[rev-vdW-DF2] clean Si0.25Ge0.75(001)-2×1, band of the Si-H stretch of SiH2 bonded to C and Si (2 modes per cell) at the reacting site after the step SiH3CH3(g) → SiH2CH3* + H* (at the two atoms of one dimer (bare Si and bare Si)), 2.5 nm² cell (remark: the product may have lower forms): ω_harm (intensity-weighted mean) = 2104 1/cm
[hybrid DFT (HSE06)] β-Ga2O3 in #12, sulfur–lithium complex (SO–LiGa), charge -1, spin 1/2, on the Ga site with 4 O at a mean 1.84 Å and the O site with 3 Ga at a mean 1.91 Å, about Cs symmetry, nucleus: O with 2 Ga at 1.79 to 1.84 Å and 1 Li at 1.82 Å, 2.86 Å from the atom with the most spin, mean of 2 alike (remark: this charge is never the stable one): ¹⁷O HFC principal value A_ii (lowest in magnitude) = -9.30 MHz, intermediate-magnitude principal value of the ¹⁷O hyperfine tensor = -9.41 MHz, largest-magnitude principal value of the ¹⁷O hyperfine tensor = -40.2 MHz, core-polarisation term of the isotropic ¹⁷O HFCC = 8.45 MHz
[r2SCAN-D4//ωB97X-D3(BJ)] bimolecular gas-phase exchange SiH2I2 + SiCl(CH3)3 → SiH2ClI + SiI(CH3)3 (remark: not checked against measurements): 298 K reaction enthalpy = 3.4 kJ mol⁻¹
[RPBE + harmonic transition-state theory on rescaled rev-vdW-DF2 geometries and vibrations] upward diffusion of subsurface fluorine at the Co/Si-terminated (110) facet of CoSi2, 9.9 F/nm² adlayer (8/cell), weakest-bound atom, 2.15–4.3 Å deep → subsurface ≤ 2.15 Å deep, most stable site of each range, rest on the surface (remark: not checked against measurements; the shallow and deep sites lie at nearly one depth; the layer reconstructs the surface, and other reconstructions may be lower; a host atom moved far off its site): log₁₀ k (T = 200 °C, k in s⁻¹) = 5.8, log₁₀ k (T = 300 °C, k in s⁻¹) = 7.0, log₁₀ k (T = 400 °C, k in s⁻¹) = 7.9
[DFT-LDA] sphalerite-structure AlN:(Be,Zr) with 16.7 at.% Be and 16.7 at.% Zr relative to all cations, fully relaxed Al32Be8Zr8N48 supercell, one special quasi-random structure (remark: not checked against measurements; sensitive to the k-mesh or electronic state): energy difference from the wurtzite phase, E − E_wurtzite = 61.5 meV per formula unit
[HSE06 ΔSCF on r2SCAN geometries] amorphous indium gallium oxide with an atomic In:Ga ratio of 2:1, O atom (neighbours Ga at 1.88 Å (which has 4 O), Ga at 1.91 Å (4 O), In at 2.30 Å (6 O), In at 2.34 Å (6 O); 3.99 Å from the defect) at an O vacancy holding one H (charge +1; as H on metal; the missing O was bonded to 3 In and 1 Ga; nearest metals In at 2.2 Å, In at 2.2 Å, In at 2.2 Å, Ga at 2.3 Å and Ga at 4.0 Å) (remark: not checked against measurements; a learned potential made the glass; without the cell's charged background, about 0.2 eV higher per unit of positive charge): E_B(O 1s) − ⟨E_B(O 1s, defect-free film)⟩ = 0.52 eV
[hybrid DFT (HSE06)] bixbyite In2O3, vacancy–fluorine complex (VIn–FO), 6-fold O-coordinated In site, mean distance 2.19 Å, total magnetic moment 2 μB for q = +2 and 1 μB for q = +1 (remark: the same atoms are lower as another defect; the carrier changes its orbital on the way; the host also self-traps holes; such barriers missed their lab check, and real ones can be far lower): Marcus barrier height for hole trapping at the defect with charge +1 = 0.04 eV
[optB88-vdW//rev-vdW-DF2] the reaction OC(O)CC(O)O* → CC(O)O* + CO2* on Ir(100) (remark: not checked against measurements): ΔE_rxn (species adsorbed separately) = 0.40 eV
[B3LYP-D4/C-PCM with 12 explicit outer waters] [Fe(C6H9N3O2)(OH)(H2O)3]2+ in water, octahedral, sextet, ligand bound by 1 carboxyl O and 1 ring N, protonated at amine N and ring N; ligand, in any protonation state: L-histidinate: d_av(Fe–O_carboxyl) = 2.078 Å, mean Fe–N_ring bond distance = 2.127 Å, average Fe–OH bond length = 1.862 Å, Fe–water bond distance (avg.) = 2.107 Å, number of solute–outer water hydrogen bonds with the solute as donor = 7, n_HB accepted from outer-shell waters = 4
[optB88-vdW on rev-vdW-DF2 geometries] bare WC(0001), ending in W, ordered monolayer of the carboxylic acid C9H18O2 (R-COOH → RCOO* + ½ H2, R = octyl), molecular coverage 5.47 nm⁻², 2 per periodic cell (remark: not checked against measurements; noisy by about 0.05 eV): Φ_bare = 5.08 eV
[DFT (r2SCAN)] Mg substituting for Ti at the (131) twin boundary in C54 TiSi2, substituting on the most open Ti site, one solute atom per 0.73 nm², with a the shortest axis and c the longest (remark: not checked against measurements): energy change on moving the solute from a substitutional site in bulk TiSi2 to the segregation site = -0.50 eV
[r2SCAN+rVV10] B1-phase Zn0.67Mg0.33O with Ti occupying 4.17% of the cation sites and 4.17% of the cation sites vacant for charge compensation, fully relaxed Zn28Mg16Ti2O48 supercell, one special quasi-random structure: effective coordination number of oxygen = 5.6, d_mean(O), bond length = 2.104 Å